Calculated properties

compound & space group & case & method & remark & result \\
\hline
kotulskite (palladium monotelluride) & - & bismuth at the palladium position (Bi_Pd), 4.17% Bi doping & MS1 & doubtful & near-Fermi-level density of states (DOS, window half-width ≈ 0.4 eV) 0.473 states/eV per atom \\
Sc8RuCu2 & C2/m & - & HSEsol & - & near-Fermi-level density of states (DOS, window half-width ≈ 0.4 eV) 0.452 states/eV per atom \\
cubic perovskite strontium metasilicate & - & zirconium at the strontium position (Zr_Sr), 1 out of 8 & PBEsol & doubtful: the moment doesn't fit the electron count, so bands are partly filled on this k-mesh & total magnetic moment per cell 1.48 μ_B; highest spin magnetic moment among all atomic sites 0.908 μ_B \\
HfSn2S2Te3Se & P1 & - & r²SCAN+D3(BJ) & doubtful: it relaxed to a cell whose proportions differ from the given one's by over 8% & volume per atom 29 Å^3/atom \\
calcium nickel silicide CaNiSi2 & P6_3/mmc & (11-20) surface plane, 9.6 Å thin film & HISS & - & computed E_gap 0.0 eV \\
intermetallic Y2RuIn3 & P6_3/mmc & - & PBEsol & - & K_0 94 GPa \\
Ti4C3O(11-20) surface & R-3m & 4.6 Å thin film & PBEsol & - & specific surface energy 3.5 J/m^2 \\
intermetallic LaPdCuSn2(1 0 0) surface & P4/nmm & 9.0 Å thin film & PBEsol & - & near-Fermi-level density of states (DOS, window half-width ≈ 0.2 eV) 0.630 states/eV per atom \\